Simulation summary

r2SCAN-L predicts that AlB3N3P [R3m] has a ΔHf of -0.68 eV atom⁻¹.
DFT-PBEsol predicts that Sr3AsBr3 [Pm-3m] (remark: without LO-TO splitting) has a highest-frequency Γ mode without LO–TO splitting of 151 cm^-1.
DFT-HSE06 predicts that ScCuCoGa [F-43m] (in the ScIrCoGa lattice) has a minimum optical phonon frequency ω_min at the Γ point (imaginary modes negative) of 163.2 cm^-1.
DFT-r2SCAN predicts that germanium carbide (GeC) [Imm2] has a minimum optical phonon frequency ω_min at the Γ point (imaginary modes negative) of 173.4 cm^-1.
DFT-r2SCAN predicts that HfMoSn2S8 [C2/m] has a density of states within about 0.4 eV of the Fermi energy of 0.434 states/eV per atom.
r2SCAN+SOC predicts that SrAuIn2Ge [I4mm] has a density of states within about 0.2 eV of the Fermi energy of 0.238 states/eV per atom.
PET-MAD-S 1.6+D3(BJ) (machine-learned potential) predicts that CsKSeF6 [P312] has a Voigt–Reuss–Hill shear modulus of 3.91 GPa, a polycrystalline Young's modulus (Hill) of 10.84 GPa, a c11 of 33.32 GPa, a c12 of 26.20 GPa, a c13 of 15.73 GPa and a c33 of 11.96 GPa.
DFT-r2SCAN gives BaSrAlTaO6 [F-43m] a θD from the mean sound velocity of 571.5 K.
DFT-PBEsol gives HgIn4Sb4S [R3m] a minimum optical phonon frequency ω_min at the Γ point (imaginary modes negative) of 16.52 cm^-1.
HISS gives PNO2F6 [Cmmm] (1.5 GPa) a calculated VBM–CBM gap of 6.61 eV.
DFT-HSE06 predicts that RhPtZnCd [Pmmm] has a ΔHf of -0.44 eV atom⁻¹.
PBEsol on HSE06 bands + SOC predicts that TaRuAs [F-43m] (+1.5% (111) biaxial strain) has a 300 K electron mobility averaged over x, y and z of 557.5 cm²/Vs, an average in-plane electron mobility at 300 K (strain plane) of 588.0 cm²/Vs, a μn (300 K, normal to strain plane) of 496.5 cm²/Vs, a one-third of the trace of the hole mobility tensor at 300 K of 146.7 cm²/Vs, a mean mobility of holes parallel to the strained plane at 300 K of 143.7 cm²/Vs and a p-type carrier mobility at 300 K, perpendicular to the plane of applied strain of 152.6 cm²/Vs.